the gas-phase reaction MoCl2(OH)3 → MoCl(OH)3 + Cl was studied in PBE0-D3(BJ), where its bond-breaking enthalpy at 298 K equals 262.3 kJ mol⁻¹ and its ΔrS(298 K, 1 bar) equals 131 J/(mol K).
Within ωB97M-V//PBE0-D3(BJ), the gas-phase reaction Pt(PF3)4 → Pt(PF3)3 + PF3 (remark: not checked against measurements) is found to have a bond-breaking enthalpy at 298 K of 114.6 kJ mol⁻¹, a Gibbs free energy change of the reaction at 298 K and 1 bar of 50 kJ mol⁻¹, a Gibbs free energy change of the reaction at 500 K and 1 bar of 4 kJ mol⁻¹ and a Gibbs free energy change of the reaction at 700 K and 1 bar of -41 kJ mol⁻¹.
Within r2SCAN-D4//PBE0-D3(BJ), the gas-phase reaction SiH3(GeH3) → SiH3 + GeH3 is found to have a bond-breaking enthalpy at 298 K of 287.0 kJ mol⁻¹.
the gas-phase reaction Ti(NMe2)2(OH)2 → Ti(NMe2)2(OH) + OH was studied in r2SCAN-D4//PBE0-D3(BJ) (remark: not checked against measurements), where its bond-breaking enthalpy at 298 K equals 475.9 kJ mol⁻¹.
Within r2SCAN-D4//PBE0-D3(BJ), the gas-phase reaction GeH2(NHMe2) → GeH2 + HNMe2 (remark: not checked against measurements) is found to have a bond-breaking enthalpy at 298 K of 130.7 kJ mol⁻¹.
Within r2SCAN-D4//PBE0-D3(BJ), the gas-phase reaction AlMe2Cl(NHMe2) → AlMe2Cl + HNMe2 (remark: this method missed its lab check) is found to have a bond-breaking enthalpy at 298 K of 135.1 kJ mol⁻¹.
the gas-phase reaction Cu(OEt) → Cu + OEt was studied in ωB97M(2)//PBE0-D3(BJ) (remark: not checked against measurements), where its bond-breaking enthalpy at 298 K equals 258.3 kJ mol⁻¹.
the gas-phase reaction InMe2(NHtBu) → InMe2 + NHtBu was studied in ωB97M(2)//PBE0-D3(BJ) (remark: not checked against measurements), where its bond-breaking enthalpy at 298 K equals 303.7 kJ mol⁻¹.
Within ωB97M-V//PBE0-D3(BJ), the gas-phase reaction Si(NC4H8)(OMe)3 → Si(OMe)3 + NC4H8 (NC4H8: pyrrolidino) (remark: not checked against measurements) is found to have a bond-breaking enthalpy at 298 K of 430.5 kJ mol⁻¹, a Gibbs free energy change of the reaction at 298 K and 1 bar of 373 kJ mol⁻¹, a Gibbs free energy change of the reaction at 500 K and 1 bar of 332 kJ mol⁻¹ and a Gibbs free energy change of the reaction at 700 K and 1 bar of 291 kJ mol⁻¹.
the gas-phase reaction Hf(NH2)2(NMe2)2 → Hf(NH2)2(NMe2) + NMe2 was studied in r2SCAN-D4//PBE0-D3(BJ) (remark: not checked against measurements), where its bond-breaking enthalpy at 298 K equals 359.6 kJ mol⁻¹.
Within PBE0-D3(BJ), the gas-phase reaction ZnFCl → ZnCl + F is found to have a bond-breaking enthalpy at 298 K of 486.0 kJ mol⁻¹ and a ΔrS(298 K, 1 bar) of 134 J/(mol K).
Within PBE0-D3(BJ), the gas-phase reaction ZrCl4(C2H4) → ZrCl4 + C2H4 (remark: not checked against measurements) is found to have a bond-breaking enthalpy at 298 K of 20.8 kJ mol⁻¹ and a ΔrS(298 K, 1 bar) of 125 J/(mol K).
the gas-phase reaction TiF4(OMe2) → TiF4 + Me2O was studied in ωB97M(2)//PBE0-D3(BJ) (remark: not checked against measurements), where its bond-breaking enthalpy at 298 K equals 63.7 kJ mol⁻¹.
the gas-phase reaction AlMe2Cl(OMe2) → AlMe2Cl + Me2O was studied in ωB97M(2)//PBE0-D3(BJ) (remark: this method missed its lab check), where its bond-breaking enthalpy at 298 K equals 100.6 kJ mol⁻¹.
Within r2SCAN-D4//PBE0-D3(BJ), the gas-phase reaction PFCl2 → PCl2 + F is found to have a bond-breaking enthalpy at 298 K of 477.3 kJ mol⁻¹.
the gas-phase reaction WO2(OEt)2 → WO2(OEt) + OEt was studied in PBE0-D3(BJ) (remark: not checked against measurements), where its bond-breaking enthalpy at 298 K equals 429.9 kJ mol⁻¹ and its ΔrS(298 K, 1 bar) equals 190 J/(mol K).
the gas-phase reaction Cd(NMe2) → Cd + NMe2 was studied in ωB97M(2)//PBE0-D3(BJ) (remark: not checked against measurements), where its bond-breaking enthalpy at 298 K equals 8.9 kJ mol⁻¹.
Within ωB97M(2)//PBE0-D3(BJ), the gas-phase reaction In(hfac) → In + hfac (hfac: hexafluoroacetylacetonato) (remark: not checked against measurements; spin-orbit coupling is treated only roughly) is found to have a bond-breaking enthalpy at 298 K of 415.1 kJ mol⁻¹.
Within r2SCAN-D4//PBE0-D3(BJ), the gas-phase reaction TiCp2Me2 → TiCp2Me + Me is found to have a bond-breaking enthalpy at 298 K of 171.1 kJ mol⁻¹.
Within ωB97M-V//PBE0-D3(BJ), the gas-phase reaction TaEtCl4 → TaEtCl3 + Cl is found to have a bond-breaking enthalpy at 298 K of 367.3 kJ mol⁻¹, a Gibbs free energy change of the reaction at 298 K and 1 bar of 323 kJ mol⁻¹, a Gibbs free energy change of the reaction at 500 K and 1 bar of 293 kJ mol⁻¹ and a Gibbs free energy change of the reaction at 700 K and 1 bar of 264 kJ mol⁻¹.
Within PBE0-D3(BJ), the gas-phase reaction SiCl4(NMe3) → SiCl4 + NMe3 (remark: not checked against measurements; a ligand is only loosely held) is found to have a bond-breaking enthalpy at 298 K of 17.6 kJ mol⁻¹ and a ΔrS(298 K, 1 bar) of 143 J/(mol K).
Within ωB97M-V//PBE0-D3(BJ), the gas-phase reaction W(iPr)F5 → WF5 + iPr is found to have a bond-breaking enthalpy at 298 K of 174.7 kJ mol⁻¹, a Gibbs free energy change of the reaction at 298 K and 1 bar of 112 kJ mol⁻¹, a Gibbs free energy change of the reaction at 500 K and 1 bar of 70 kJ mol⁻¹ and a Gibbs free energy change of the reaction at 700 K and 1 bar of 28 kJ mol⁻¹.
Within ωB97M-V//PBE0-D3(BJ), the gas-phase reaction MoCl4(thf)2 → MoCl3(thf)2 + Cl (thf: tetrahydrofuran) is found to have a bond-breaking enthalpy at 298 K of 276.7 kJ mol⁻¹, a Gibbs free energy change of the reaction at 298 K and 1 bar of 230 kJ mol⁻¹, a Gibbs free energy change of the reaction at 500 K and 1 bar of 199 kJ mol⁻¹ and a Gibbs free energy change of the reaction at 700 K and 1 bar of 169 kJ mol⁻¹.
the gas-phase reaction HfCl4(NCMe) → HfCl4 + MeCN (NCMe: acetonitrile) was studied in r2SCAN-D4//PBE0-D3(BJ) (remark: not checked against measurements), where its bond-breaking enthalpy at 298 K equals 66.7 kJ mol⁻¹.